When perovskite SrTiO3 with 2 Nd for Sr and 1 Sr vacancy in 4 formula units (lowest arrangement found, stress-free, space group Cm) is calculated with r²SCAN+rVV10 (remark: not checked against measurements; 4f levels left out), the O contribution to the valence band maximum is 0.97, the Ti weight at the conduction band minimum (CBM) is 0.92 and the O weight at the conduction band minimum (CBM) is 0.06. When the formation of the CO⁺/Pt(CO)(PH3)⁻ ion pair in electron collisions with free Pt(CO)2(PH3) molecules is calculated with PBE0-D3(BJ)//ωB97X-D3(BJ) (remark: not checked against measurements), the thermochemical reaction threshold ΔE(0 K) is 14.91 eV. When the transition state of the gas-phase ligand exchange Rh(CH2CHCH2)3 + AlH(CH3)2 → RhH(CH2CHCH2)2 + Al(CH2CHCH2)(CH3)2 (singlet path, step 1 of 2) is calculated with ωB97X-D3(BJ), the Rh–C separation for the bond that undergoes scission in the reaction is 2.29 Å, the MBO(Rh–C) for the bond broken during the reaction is 1.02, the Al–H separation for the bond that undergoes scission in the reaction is 1.62 Å, the MBO(Al–H) for the bond broken during the reaction is 0.75, the d(Rh–H) for the bond formed by the reaction is 2.51 Å and the Mayer bond index of the Rh-H bond that the reaction creates is 0.16. We ran PBE0-D3(BJ)/SMD//B3LYP-D4 on the aqueous oxidation of the Si-Si bond of Si(SiH3)F2-SiH3 (a cluster model of silicon) by peracetic acid with HF (microsolvated by 3 additional waters, 1 M etchant with its components preassociated, oxidation via a stepwise route) (remark: this method missed its lab check) and found that its Gibbs free energy of the reactant complex relative to the separated reactants at 25 °C is 21.2 kJ/mol, its ΔG at 25 °C from the separated reactants to the first transition state (Si–O bond formation with hydrogen transfer) is 35.5 kJ/mol, its free energy of the adduct intermediate relative to the isolated reactants at 25 °C is 34.1 kJ/mol, its ΔG(25 °C) for separated reactants → TS2 (Si–Si and O–O cleavage with Si–O formation and H transfer) is 49.6 kJ/mol and its Gibbs free energy of the product complex relative to the separated reactants at 25 °C is -513.7 kJ/mol. When an isolated pair of neutral Ar and Hg atoms (lowest electronic state found, positive if the Hg end is positive) is calculated with scalar-relativistic r²SCAN, the μ at 2.2 Å separation is -2.53 D, the μ at 2.4 Å separation is -1.89 D, the μ at 2.6 Å separation is -1.36 D, the μ at 2.8 Å separation is -0.94 D, the μ at 3 Å separation is -0.63 D and the μ at 3.25 Å separation is -0.37 D. When wurtzite Ga0.75Sc0.25N with La on 8.33% of the cation sites (stress-free, one quasi-random Ga32Sc12La4N48 cell, uniform polarization reversal through the layered hexagonal structure) is calculated with r²SCAN+rVV10, the mean anion displacement relative to the cations is 1.193 Å and the path-averaged effective charge of an anion is -3.00 e. We ran DFT-r2SCAN on a single interstitial Ca atom in a-Si4O5N2 (in the +2 charge state, mean over the most stable site of each cell) (remark: this method missed its lab check; a learned potential made the glass) and found that its NN distance around Ca is 2.31 Å. When Cl-substituted 2H-WS2 (P63/mmc, 2.08% of S replaced, N_Cl = 7.7×10²⁰ cm⁻³) (layered bulk, periodic dopants (q = 0), undoped r2SCAN+rVV10 cell, w/o SOC) is calculated with TASK on r²SCAN+rVV10 geometries (remark: not checked against measurements; its carriers are neither clearly free nor bound), the supercell magnetic moment per dopant atom is 0.75 μB, the Cl magnetic moment is 0.03 μB and the magnetic moment on the ligands of Cl is 0.53 μB. We ran HSE06 on r²SCAN+rVV10 geometries on C dopant on the N sublattice at the (21-30)-plane 180° domain wall in wurtzite AlN (IDB* kinked at intervals of 2½ cells, wall step carried by those kinks, +2% equibiaxial strain normal to P, charge -1, areal defect density on the wall of 1 per 82 Å²) (remark: not checked against measurements) and found that its energy barrier for moving the defect-free domain wall over the same wall area is 0.824 eV. We ran DFT-r2SCAN on a Zn atom (bonded to 4 O; 2.55 Å from the defect) at interstitial H (charge +1; as a hydroxyl; nearest metals Zn at 2.5 Å, Zn at 2.5 Å, Zn at 2.5 Å, Zn at 2.6 Å and Zn at 2.7 Å) in amorphous indium zinc oxide with an atomic In:Zn ratio of 1:5 (remark: not checked against measurements; a learned potential made the glass; without the cell's charged background, about 0.2 eV higher per unit of positive charge; with the core hole its sign may differ) and found that its initial-state Zn 1s binding energy relative to the average for zinc in the defect-free film is 0.30 eV and its initial-state Zn 1s core-level binding energy shift relative to the same atom in the defect-free structure is 0.42 eV. We ran r²SCAN-D4/SMD//B3LYP-D4 on Si–N bond cleavage by aqueous OH⁻ in the silicon nitride cluster model Si(NH2)2(OH)-NHSiH3 (no further explicit waters, etchant at 1 mol/L, associative path) (remark: this method missed its lab check; with so few waters the separated reactants lie too high, so the etchant seems too reactive; ωB97M-V's Si-N barriers are far below those from measured etch rates) and found that its maximum Gibbs energy rise from the reactants or any minimum to a later transition state at 25 °C is 70.3 kJ/mol and its log10 k (Eyring, per bond, k in s⁻¹, 25 °C, 1 M etchant) is 0.5. We ran RPBE on C54 TiSi2 in #70 (a < b < c) (remark: not checked against measurements) and found that its G/A (ballistic) across (001) is 0.527 ×10¹⁵ S/m², its G/A (ballistic) across (100) is 0.661 ×10¹⁵ S/m², its G/A (ballistic) across (010) is 0.582 ×10¹⁵ S/m², its G/A (ballistic) across (110) is 0.645 ×10¹⁵ S/m², its G/A (ballistic) across (101) is 0.634 ×10¹⁵ S/m² and its G/A (ballistic) across (011) is 0.601 ×10¹⁵ S/m². When an O atom (bonded to 1 In and 2 Ga; 2.91 Å from the defect) at interstitial H (charge -1; as a hydroxyl; nearest metals Ga at 2.3 Å, Ga at 2.5 Å, In at 2.7 Å, In at 2.9 Å and Ga at 2.9 Å) in amorphous InGaZnO4 (cooled at 3 K/ps) is calculated with DFT-r2SCAN (remark: such values missed their lab check; a learned potential made the glass; it may ionize in a larger cell; metals trap two of the electrons, and in HSE06 such forms are almost never as stable as charge +1; includes a lasting rearrangement of the glass), the C_Q(¹⁷O) is 5.88 MHz and the EFG asymmetry parameter η is 0.24. When the recoil ejection of OH from the surface of hydroxylated α-Al2O3(1-102), with 4.1 terminal OH and 4.1 bridging OH per nm² (COM kick to OH along the outward normal, E_recoil = 6.946 eV, 1 O-Al bond to slab, group's O at depth 0.75 Å from topmost atom, A_cell = 1.22 nm², T = 0 K, one run) is calculated with r²SCAN molecular dynamics, the sum of the sphere-projected local magnetic moments on the OH at 6.26 fs is 0.00 μB, the sum of the sphere-projected local magnetic moments on the OH at 13.44 fs is 0.00 μB, the sum of the sphere-projected local magnetic moments on the OH at 21.89 fs is 0.00 μB, the sum of the sphere-projected local magnetic moments on the OH at 30.89 fs is 0.00 μB and the sum of the sphere-projected local magnetic moments on the OH at 42.89 fs is 0.38 μB. When Si-O hydrolysis aided by H2PO4⁻ (aqueous, SiO2 modeled as the cluster Si(OH)3-OSiH3) (1 M etchant, 3 more waters treated explicitly, associative channel) is calculated with ωB97M-V/C-PCM//B3LYP-D4 (remark: this method missed its lab check), the Gibbs free energy of the reactant complex relative to the separated reactants at 25 °C is 9.3 kJ/mol, the Gibbs free energy of the first transition state (Si-O bond formation) relative to the separated reactants at 25 °C is 49.3 kJ/mol, the free energy of intermediate 1 (adduct) at 25 °C with respect to the separated reactants is 42.0 kJ/mol, the Gibbs energy ΔG of transition state 2 (transfer of hydrogen) relative to the infinitely separated reactants at 25 °C is 50.5 kJ/mol, the ΔG of the second intermediate vs. separated reactants (adduct, 25 °C) is 42.1 kJ/mol and the ΔG‡ for Si-O cleavage with H transfer via TS3 measured from the separated reactants at 25 °C is 52.7 kJ/mol. We ran RPBE-D3//r²SCAN+rVV10 on atomic F adsorbed on 4H-SiC(0001), with one H on each top Si atom (coverage 1.02 per nm², reacted: on 1 Si, H came loose from the slab, and in the surface 1 Si-H bond opened) (remark: not checked against measurements; other products may be lower) and found that its reactive chemisorption energy, gas-phase reference (negative = exothermic) is -2.59 eV.